Simulation summary

| crystal | system | functional | remark | result |
|---|---|---|---|---|
| H-decorated O_C near the interface of SiO2 on 4H-SiC(11-20) | 2.5 Å on the 4H-SiC side of interface 1 | hybrid DFT (HSE06) | one site in one model; a metastable level; this method missed its lab check | position of the +1/0 charge transition level relative to the valence-band maximum of 4H-SiC 2.98 eV; position of the 0/-1 charge transition level relative to the valence-band maximum of 4H-SiC 2.46 eV |
| interstitial carbon near the 4H-SiC(0001)/Al2O3 interface | 4.4 Å from the C-face 4H-SiC (000-1) interface (interface 2) into the amorphous Al2O3, (1 Al + 2 O) bonded at q = +2, (3 Al + 1 O) bonded at q = -2 | DFT (r2SCAN) | one site in one model; a metastable level in HSE06; includes a wider rearrangement of the stack; not converged with the cell's size; the same calculation in HSE06 missed its lab check | position of the +2/+1 charge transition level relative to the valence-band maximum of 4H-SiC 1.38 eV; position of the +1/0 charge transition level relative to the valence-band maximum of 4H-SiC 0.68 eV |